Simulation summary

Compound & Symmetry & Method & Result & measured \\
\hline
HfCo$_{5}$ & Cmmm & r2SCAN meta-GGA & near-Fermi-level density of states (DOS, window half-width ≈ 0.2 eV) 0.630 states/eV per atom; spin polarisation near the Fermi level -56.79 %; largest single-site spin moment (m$_{max}$) 1.780 μB & - \\
epsilon-Bi2O3 & Pccn & r2SCAN meta-GGA & theoretical energy gap 2.68 eV & Bi2O3 (α, monoclinic, P21/c): band gap = 2.8 eV \\